DFT results

When a Ga atom (with a share of the trapped electrons; neighbours O at 1.85, 1.85 and 2.00 Å; nearest metal Ga at 2.43 Å; 1.7 Å from the defect) at an O vacancy (charge 0; the missing O was bonded to 1 In and 2 Ga; nearest metals Ga at 1.1 Å, Ga at 1.7 Å, In at 2.6 Å, In at 3.0 Å and Zn at 3.3 Å) in amorphous phase of In-Ga-Zn-O with 2:1:1 cation stoichiometry is calculated with LAK on r²SCAN geometries (remark: such values missed their lab check; a learned potential made the glass), the C_Q (e²qQ/h) of ⁷¹Ga is 26.7 MHz and the asymmetry parameter of the nuclear quadrupole interaction is 0.24.

We ran r²SCAN-D4/SMD//B3LYP-D4 on the aqueous cleavage of the Si-N bond of Si(NHSiH3)F2-NHSiH3 (a cluster model of silicon nitride) by two HF (3 further explicit waters, etchant at 1 mol/L, its parts already together, associative path) (remark: this method missed its lab check; the change with temperature is unreliable; ωB97M-V's Si-N barriers are far below those from measured etch rates) and found that its log10 k (Eyring, per bond, k in s⁻¹, 80 °C, 1 M preassociated etchant) is 6.3.

When the reaction HCl(g) → Cl* + H* (dissociative adsorption) at two atoms of one trimer (bare As and bare As) on bare GaAs(111)B-(2×2) (cell cross-section 1.66 nm² parallel to the surface) is calculated with transition-state theory on RPBE//r²SCAN+rVV10 (remark: r2SCAN+rVV10 missed its lab check on barriers; a lower path may exist), the lg(r/s⁻¹) per free surface site, gas → TS, 1 Torr, 400 °C is -6.2, the lg(r/s⁻¹) per free surface site, gas → TS, 1 Torr, 550 °C is -4.5 and the lg(r/s⁻¹) per free surface site, gas → TS, 1 Torr, 700 °C is -3.2.

We ran r2SCAN meta-GGA on an O atom (bonded to 2 In, 1 Ga and 1 Zn; 3.62 Å from the defect) at interstitial H (charge +1; as a hydroxyl; nearest metals In at 2.5 Å, In at 2.6 Å, Ga at 2.6 Å, Zn at 2.7 Å and In at 2.7 Å) in amorphous phase of In-Ga-Zn-O with 2:1:3 cation stoichiometry (remark: such values missed their lab check; a learned potential made the glass) and found that its ¹⁷O C_Q is 2.30 MHz and its asymmetry parameter of the nuclear quadrupole interaction is 0.50.